formula & space group & functional & result \\
\hline
YSbBr$_{6}$ & C2, No. 5 & r²SCAN+rVV10 & mean atomic volume 34.1 Å3/atom \\
IrTa$_{2}$Se$_{6}$ & C2/m, No. 12 & r²SCAN+rVV10 & real part of the dielectric function at 633 nm 11; imaginary relative permittivity (2nk) at 633 nm 4.8 \\
SnPu$_{3}$H & Pm$\bar{3}$m, No. 221 & r2SCAN meta-GGA & total magnetic moment per atom 3.75 Bohr magnetons per atom \\
GeSbSe & Pnna, No. 52 & r²SCAN+SOC & r²SCAN energy gap with spin-orbit interaction 1.33 eV \\
Cu2Mn3O8 & C2/m & r²SCAN+U & effective electron mass at 5° to the a direction 1.1 mₑ; effective mass of electrons along the crystallographic b axis 2.6 mₑ; effective mass of electrons at an angle of 5° to the normal of the ab plane 7.0 mₑ \\
Mn12SiP3 & P1 & r2SCAN meta-GGA & enthalpy of formation -0.34 eV per atom \\
RuNi$_{2}$Sr$_{6}$O$_{12}$ & C2/m, No. 12 & r²SCAN+U & average partial charge on strontium by Bader partitioning 1.60 e; average partial charge on nickel by Bader partitioning 1.47 e; average partial charge on ruthenium by Bader partitioning 2.13 e; average partial charge on oxygen by Bader partitioning -1.22 e \\
Ca2BiMnO6 & P21/m & r²SCAN+U & average partial charge on calcium by Bader partitioning 1.61 e; average partial charge on bismuth by Bader partitioning 2.57 e; average partial charge on manganese by Bader partitioning 1.84 e; average partial charge on oxygen by Bader partitioning -1.27 e \\
In$_{2}$Pt$_{9}$Nb & P4/mmm, No. 123 & r2SCAN meta-GGA & enthalpy of formation -0.57 eV per atom \\
CoMg$_{5}$ & C2/m, No. 12 & r2SCAN meta-GGA & total magnetic moment per atom 0.00 Bohr magnetons per atom \\
Al$_{4}$Zn$_{3}$AuY$_{2}$ & P$\bar{4}$m2, No. 115 & r2SCAN meta-GGA & PDOS(E$_{F}$) of yttrium 4d orbitals per eV per atom of Y 0.67; PDOS(E$_{F}$) of gold 5d orbitals per eV per atom of Au 0.085; PDOS(E$_{F}$) of zinc 3d orbitals per eV per atom of Zn 0.013; PDOS(E$_{F}$) of aluminum 3p orbitals per eV per atom of Al 0.27 \\
IrLaCa$_{2}$Ba & P4/mmm, No. 123 & r2SCAN meta-GGA & average atomic basin volume of barium from Bader analysis 42.9 Å3; average atomic basin volume of calcium from Bader analysis 20.4 Å3; average atomic basin volume of lanthanum from Bader analysis 44.5 Å3; average atomic basin volume of iridium from Bader analysis 58.1 Å3 \\
Ni$_{3}$W$_{4}$Y$_{2}$C$_{3}$ & C2/c, No. 15 & r2SCAN meta-GGA & saturation magnetisation μ_0M_s 0.094 T; spin polarization P at the Fermi energy -3 % \\
Sb2TeS5 & Cmcm & r²SCAN+rVV10 & intralayer electron effective mass 0.093 mₑ; DOS effective mass m$_{d}$* of the conduction band 0.74 mₑ; N$_{c}$ at room temperature 1.6e+19 cm^-3; energy separation to the next conduction band 0.15 eV; hole effective mass m$_{p}$* 0.43 mₑ; effective hole mass in the layer plane 0.32 mₑ \\
Zn$_{2}$PtMgSr & Imm2, No. 44 & r2SCAN meta-GGA & small-sphere absorption in water over the 400–700 nm range 27 μm²/μm³; small-sphere absorption in water over the 700–1350 nm range 3.7 μm²/μm³ \\
GaNH$_{2}$ & P3m1, No. 156 & r²SCAN+SOC & valence-band spin splitting 0.00 meV; magnitude of the conduction-band spin splitting 0.00 meV \\
Bi2MnCl8 & C2/m & HSE06 hybrid DFT & max abs(m) in Mn atomic spheres 4.49 μB \\
Rb3YbV2O8 & P-3m1 & r2SCAN meta-GGA & electron eff. mass (ab plane) 32 mₑ \\
C$_{10}$H$_{14}$N$_{2}$O$_{8}$P$_{2}$Zn$_{2}$ & P2$_{1}$/c, No. 14 & r²SCAN+rVV10 & magnitude of e²qQ/h at the Zn site 3.52 MHz; highest pure quadrupole resonance frequency of zinc 0.950 MHz; principal component of the electric field gradient at the phosphorus site -1.08 ×10²¹ V/m²; phosphorus electric field gradient (EFG) asymmetry parameter 0.34 \\
Sr2ScCrO6 & C2/m & r²SCAN+U & total magnetic moment per atom 0.10 Bohr magnetons per atom \\
BaLaF6 & P-1 & r2SCAN meta-GGA & 11 component of the elastic stiffness tensor in Voigt notation 99.4 GPa; 12 component of the elastic stiffness tensor in Voigt notation 52.0 GPa; 13 component of the elastic stiffness tensor in Voigt notation 37.5 GPa; 22 component of the elastic stiffness tensor in Voigt notation 113 GPa; 23 component of the elastic stiffness tensor in Voigt notation 42.8 GPa; 33 component of the elastic stiffness tensor in Voigt notation 99.2 GPa \\
Sc9In2Ga & P4/mmm & r2SCAN meta-GGA & unscreened plasma frequency 2.52 eV; v$_{F}$,rms 3.01 ×10⁵ m/s; interconnect figure of merit ρλ 25.5 ×10⁻¹⁶ Ω m²; smallest principal plasma frequency 2.31 eV; largest intraband plasma frequency 2.62 eV; resistivity × MFP along the best axis 23.7 ×10⁻¹⁶ Ω m² \\
In$_{4}$HgI$_{2}$Br$_{2}$ & C2/m, No. 12 & r²SCAN+rVV10 & shortest In–Br bond length 2.98 Å; shortest Hg–In bond length 3.08 Å; shortest In–I bond length 3.22 Å \\
MoCuBa$_{2}$O$_{6}$ & C2/m, No. 12 & r2SCAN meta-GGA & shear modulus 46.8 GPa; Young's modulus 123 GPa; Poisson's ratio 0.31; volumetric mass density 6.39 g/cm^3; modulus of hydrostatic compression 109 GPa; universal anisotropy factor A$_{U}$ 0.74 \\